First-principles data

PBEsol ΔSCF on r2SCAN+rVV10 geometries run on hydroxylated m-ZrO2(-111) slab with 4.5 bridge-bonded OH per nm² of surface, Zr atom (in C2H7NOZr; bonded to O and N, and to 3 O of the surface) of the adsorbed product of the step (O)2Zr(NMe2)2* + H2O → (O)2Zr(NMe2)(OH)* + HNMe2 (earlier: Zr(NMe2)4 binds at O-H and loses NMe2 as HNMe2, then the grafted group loses NMe2 as HNMe2 to another O-H), coverage 0.75 per nm² (remark: its lab check passed, but had no case like this; its calibration, in a metal, may not carry over; the product may have lower forms; less sure for a transition metal in a compound) finished: Zr 3d5/2 core-level binding energy (CLBE, from the surface's pre-adsorption vacuum level, aligned to one measured peak) = 185.47 eV